First-principles data

Q: What does r2SCAN meta-GGA give for Zr impurity at the Σ5 (310)[001] symmetric tilt grain boundary in face-centered cubic Cu (one segregated atom for every 0.81 nm² of boundary) (remark: this method missed its lab check)?
A: The energy change on moving the solute from a substitutional site in bulk Cu to the most stable segregation site is -1.71 eV.

Task: estimate the r2SCAN+rVV10//rev-vdW-DF2 result for the reaction Co(tmeda)Cl* → CoCl* + tmeda* on Co/Si-terminated CoSi(100) precovered with 15.4 Si per nm² (1.56 nm² cell, tmeda: tetramethylethylenediamine) (remark: the same calculation in rev-vdW-DF2 missed its lab check on clean surfaces' barriers; the saddle has no imaginary mode on a rigid slab; the surface itself rearranges; the layer is metastable; a lower path, on which other bonds change too, may exist; DFT didn't follow the whole path; the saddle is mainly another motion than the bond's breaking; the slab's lower magnetic state isn't used; it binds differently on the clean surface; the clean surface's cell may differ in width).
Answer: difference in gas-referenced transition-state energy between the covered and clean surfaces (covered − clean) 1.02 eV

Task: estimate the LAK on r2SCAN geometries result for the 24 In atoms in reduced-density amorphous InGaZnO₄ (ρ = 5.53 g cm⁻³) (melt-quench model no. 5, without defects) (remark: such values missed their lab check, which had only other elements; a learned potential made the glass).
Answer: mean absolute ¹¹⁵In quadrupolar coupling constant C_Q over all sites 200 MHz, average magnitude of C_Q(¹¹⁵In) for the 12 In atoms bonded to 5 O 218 MHz and average magnitude of C_Q(¹¹⁵In) for the 11 In atoms bonded to 6 O 173 MHz

Task: estimate the HSE06 hybrid DFT result for interstitial H near the interface of GeO2 on Ge(001) (6.3 Å into the Ge from interface 1, bonded to 2 Ge at charge +1, bonded to 1 Ge at charge -1) (remark: one site in one model).
Answer: spin-only total magnetic moment of the supercell, charge state 0 1 μ_B, length of the shortest bond formed by the H atom, with Ge, charge state 0 1.626 Å, atomic charge of H in the intrinsic atomic orbital basis, charge state 0 -0.11 e and Hirshfeld spin moment of the Ge atom carrying the most spin, charge state 0 0.25 μ_B

Q: What does LAK on r2SCAN geometries give for Ga-substituted Si (Fd-3m, dopant site fraction 3.12%, dopant density 1.5×10²¹ cm⁻³) (periodic dopants in the neutral charge state, lattice vectors of the r2SCAN-relaxed undoped host, spin-orbit effects omitted) (remark: not checked against measurements)?
A: The impurity scattering potential for holes (rms matrix element times cell volume) at q = 0.82 Å⁻¹ and 0.32 eV from the valence band edge is 100 eV Å³.

Q: What does r2SCAN+rVV10//rev-vdW-DF2 give for TaCl₂ adsorbed on the Al-terminated Al₃Ta(110) surface (remark: the same calculation in rev-vdW-DF2 missed its lab check)?
A: The formation energy referenced to solid Ta and gas-phase HCl and H₂ is -2.29 eV.

Task: estimate the HSE06 hybrid DFT result for MnP-type PdGe (after r2SCAN structural relaxation, unit cell with b < a < c).
Answer: average Fermi velocity 9.71 ×10⁵ m/s

Q: What does transition-state theory on rev-vdW-DF2//r2SCAN+rVV10 (no better than guessing on published processes) give for the initial uptake of (tert-butyl)phosphine with no inhibitor on bare Si(100), with buckled dimers (p(2×2)) versus amorphous Si2N2O with 1.7 NH2, 3.4 OH and 3.4 NH per nm² (precursor at 10 Pa) (remark: this method missed its lab check on sticking probabilities; first steps on ideal surfaces, not a film's selectivity; one patch of a glass that a learned potential made; the limits are for a further step that takes 1 s or no time; the slab has a lower form; this approach missed its lab check on selectivity; uptake on bare Si may be too low)?
A: The lower-bound log10 uptake selectivity (rate on bare Si over rate on Si₂N₂O) at 400 °C is 13.1, the lower-bound log10 uptake selectivity (rate on bare Si over rate on Si₂N₂O) at 500 °C is 10.2, the lower-bound log10 uptake selectivity (rate on bare Si over rate on Si₂N₂O) at 600 °C is 9.1, the upper bound of log₁₀ of the uptake rate on bare silicon relative to Si₂N₂O at 400 °C is 16.4, the upper bound of log₁₀ of the uptake rate on bare silicon relative to Si₂N₂O at 500 °C is 16.1 and the upper bound of log₁₀ of the uptake rate on bare silicon relative to Si₂N₂O at 600 °C is 14.7.